DFT results

MeOH adsorbed on Pt(111), with a quarter layer of O in fcc hollows (2×2) (coverage 0.94 per nm², intact) was studied in r²SCAN+rVV10 (remark: not checked against measurements), where its adsorption energy (negative if bound) equals -0.78 eV.
Within DFT (r2SCAN), the S_i defect in tungsten mononitride (WN) (Pm-3m) (most stable site, S takes a site of N and pushes that atom out, S next to 4 W and 8 N, host N displaced off the lattice sites, S taken from H2S with release of H2) (remark: not checked against measurements; the lowest interstitial has a host atom off its site, which may take a high barrier to reach; in the undisturbed crystal it would dissolve less, bind to vacancies more strongly and perhaps move faster) is found to have a solution energy (without zero-point energy) of 3.02 eV and a solution energy (with zero-point energy) of 2.96 eV.
An O atom (bonded to 2 In and 2 Zn at 2.04 to 2.24 Å) in amorphous InGaZnO_x (In/Ga/Zn molar ratio 5/1/6) (defect-free, quenched sample 5) was studied in r²SCAN with semicore states (remark: such values missed their lab check; a learned potential made the glass), where its quadrupole coupling C_Q of ¹⁷O equals -2.36 MHz.
Within DFT (r2SCAN), a Zn atom (bonded to 5 O; 3.54 Å from the defect) at an O vacancy holding one H (charge -1; as H on metal; the missing O was bonded to 3 In; nearest metals In at 1.9 Å, In at 2.0 Å, In at 3.4 Å, In at 3.5 Å and Zn at 3.5 Å) in amorphous indium zinc oxide with an atomic In:Zn ratio of 5:1 (remark: such values missed their lab check; a learned potential made the glass; it may ionize in a larger cell; metals trap two of the electrons, and in HSE06 such forms are almost never as stable as charge +1) is found to have a quadrupole coupling C_Q of ⁶⁷Zn of -24.6 MHz and a field-gradient asymmetry η of 0.25.
Within dielectric-dependent r²SCAN hybrid on r²SCAN geometries, substitutional O on the S site at the Zn-core 30° Shockley partial in zinc sulfide (ZnS) (F-43m) (Burgers vector 1/6⟨112⟩, line along ⟨110⟩, glide plane (111), core structure: glide set, unreconstructed, one defect per 15.2 Å of line) (remark: the same calculation in r2SCAN missed its lab check in Si) is found to have a binding energy to the dislocation (positive if they attract, charge 0) of 0.33 eV.
Within DD-RSH-CAM, the Re_W defect in tungsten trioxide (WO3) (P21/c) (remark: not converged with the cell's size; a lower state may be missing) is found to have an emission width at 300 K (hole capture at charge 0) of 0.77 eV.
HNMe2 adsorbed on fluorinated anatase TiO2(001), with 4.7 terminal F per nm² (coverage 0.78 per nm², intact) was studied in rev-vdW-DF2//r²SCAN+rVV10 (remark: not checked against measurements; the real surface's reconstruction is left out), where its adsorption energy (negative if bound) equals -1.38 eV.
Within ωB97M-V/SMD//B3LYP-D4, Ge–Si bond cleavage in GeH3-SiH3 (a cluster model of SiGe) by aqueous F⁻ in the presence of NH4⁺ (3 further explicit waters, etchant at 1 mol/L, its parts already together, direct path with no adduct) (remark: this method missed its lab check; no saddle was found, so a constrained structure stands in for it) is found to have a Gibbs energy of the first transition state relative to the separated reactants (Ge-F forms and Ge-Si breaks, 25 °C) of 160.1 kJ/mol and a Gibbs energy of the second transition state relative to the separated reactants (Ge-O forms, 25 °C) of 163.3 kJ/mol.